DFT results

Pb2TeS (P4/mmm) by PET-MAD-S 1.6 (machine-learned potential) (remark: doubtful: the cell and its end members may not have kept one structure) => ΔH_mix relative to PbS (Fm-3m) and PbTe (Fm-3m) 91.01 meV per atom
Pb4TeS3 (Pm-3m) by PET-MAD-S 1.6 (machine-learned potential) (remark: doubtful: the cell and its end members may not have kept one structure) => ΔH_mix relative to PbS (Fm-3m) and PbTe (Fm-3m) 74.52 meV per atom
Pb4Te3S (Pm-3m) by PET-OMat-S (machine-learned potential) (remark: doubtful: the cell and its end members may not have kept one structure) => ΔH_mix relative to PbS (Fm-3m) and PbTe (Fm-3m) 50.20 meV per atom